| compound | space group | system | theory | result |
|---|---|---|---|---|
| NbNiSr2O6 | #87 | (100) slab | r²SCAN | electron work function 5.6 eV |
| CaAl2Se4 | I-4 | - | HSE | calculated minimum direct band gap 4.04 eV; calculated fundamental gap including spin–orbit effects 3.95 eV |
| Er2Rb3SbS6 | #12 | - | the study of doping limits (r2SCAN, against HSE06's band edges) | E_pin(p-type) − E_VBM 0.37 eV; n-type doping limit below the conduction band minimum 1.94 eV |
| Pt12Th | #71 | (101) slab | r²SCAN | surface energy per unit area 1.5 J m⁻² |